compound & symmetry & system & theory & remark & result \\
\hline
LaYPS & R3m & (11-20) surface, 10.1 Å film & HSEsol+SOC & doubtful: it includes the strain energy of another functional's geometry & surface energy 1.3 J/m^2 \\
Be$_{4}$FeSi & F$\bar{4}$3m & Re-on-Fe substitution, substitution level 1/8 & PBEsol+DMFT & - & largest paramagnetic-state d-shell local moment at long times 0.114 μB; maximum instantaneous local moment of a d shell 1.579 μB \\
NiPt & I41/amd & (001) surface, 7.6 Å film & LDA & - & work function φ 5.7 eV \\
Rb2YScS4 & - & (11-20) film, about 8 Å thick, with K for the outermost Rb & LDA & - & electron affinity χ 2.8 eV \\
Zr2PdAl & - & (110) film, about 11 Å thick, with In for the outermost Al & HSE06 & - & DOS near E$_{F}$ (about ±0.2 eV) 0.467 states/eV per atom \\
Sc5O2 & P-1 & Mo substituting for Sc (site 3 of 3), 1 in 20 & PBEsol & - & DOS near E$_{F}$ (about ±0.4 eV) 0.955 states/eV per atom \\
Cd$_{2}$Pb$_{4}$Se$_{5}$Te & P$\bar{3}$m1 & - & DD-RSH-CAM & - & calculated widest DOS gap near the Fermi level E$_{F}$ 0.656 eV; calculated E$_{gap}$ (HOMO-LUMO) 0.656 eV \\
MoPt$_{4}$Rh$_{4}$ & I4/mmm & (100)-oriented surface, 16.3 Å thick & PBEsol & - & work function φ 5.2 eV \\
TaW7 & P-4m2 & neutral W vacancy (site 3 of 3), 32-atom cell & r2SCAN & - & average nearest-neighbor outward relaxation at the defect site -0.011 Å; maximum change in position of a host atom 0.065 Å \\
MoO$_{8}$VW$_{2}$ & Cmmm & - & r2SCAN & - & E$_{f}$ -2.2 eV atom⁻¹ \\
HfGa2-type Al$_{2}$Ti & - & Pd-on-Al substitution (next to 8 Al and 4 Ti), 12.5% Pd doping & PBEsol & - & DOS near E$_{F}$ (about ±0.4 eV) 0.554 states/eV per atom \\
CdHg2Se2Te & Cm & S substituting for Te, 1 in 6 & r2SCAN & - & cell parameter a 7.664 Å; lattice parameter b 13.27 Å; unit-cell edge length c 7.263 Å; average distance from the dopant site to its 4 nearest neighbors 2.601 Å; per-atom volume change ΔV/V$_{0}$ -1.693 % \\